Simulation summary

According to DFT-r2SCAN, cubic ZrCoNiSn (space group F-43m) has a volume of 15.5 Å3/atom. According to DFT-r2SCAN, trigonal Ag$_2$ScZr$_2$S$_6$ (space group P-31m) has a volume of 20.7 Å3/atom. According to DFT-r2SCAN, monoclinic Ba$_3$PaPu$_2$O$_9$ (space group C2/m) has a volume of 17.3 Å3/atom. According to DFT-r2SCAN, tetragonal La$_2$Pt$_4$Si$_3$Sb (space group P-4m2) has a volume of 19.4 Å3/atom. According to r²SCAN+rVV10, FrBrCl3 (space group P1) has a volume of 35.3 Å3/atom. At the DFT-r2SCAN level, monoclinic YBSe$_3$ (space group P2$_1$/c) shows a volume of 22.4 Å3/atom. At the r²SCAN+rVV10 level, rhombohedral Sb$_2$Po$_2$Se (space group R-3m) shows a volume of 32.2 Å3/atom. At the DFT-r2SCAN level, tetragonal SrNi$_4$SbAs$_2$ (space group P4/mmm) shows a volume of 17.7 Å3/atom. At the r²SCAN+rVV10 level, Mg(NH3)(H5BN)2 (space group P21/c) shows a volume of 7.8 Å3/atom. According to r²SCAN+rVV10, trigonal Ga$_2$HfF$_6$ (space group P-3m1) has a volume of 18.2 Å3/atom. At the DFT-r2SCAN level, cubic TiAuGa (space group F-43m) shows a volume of 18.4 Å3/atom. According to DFT-r2SCAN, hexagonal LaVGe$_3$ (space group P6$_3$/mmc) has a volume of 19.7 Å3/atom. At the r²SCAN+U level, triclinic Bi$_2$MnFeO$_6$ (space group P1) shows a volume of 12.6 Å3/atom. At the DFT-r2SCAN level, monoclinic BaCu$_3$Si$_2$ (space group C2/m) shows a volume of 17.8 Å3/atom. At the DFT-r2SCAN level, monoclinic LiTh$_2$(PO$_4$)$_3$ (space group Cc) shows a volume of 13.2 Å3/atom. According to DFT-r2SCAN, HfFe4Sb (space group F-43m) has a volume of 14.5 Å3/atom.